Computed values

Si, O interstitial adjacent to Pt at a substitutional site, charge +1, spin 1/2, about Cs symmetry, nucleus: Si with 4 Si at 2.35 to 2.37 Å, 4.01 Å from the atom with the most spin, mean of 2 alike / DFT-HSE06 (remark: probably depends on the cell's size; the isotropic part lacks core polarization) / isotropic hyperfine constant a(²⁹Si) -12.4 MHz / ²⁹Si anisotropic hyperfine parameter b (with A∥ = a + 2b) -4.21 MHz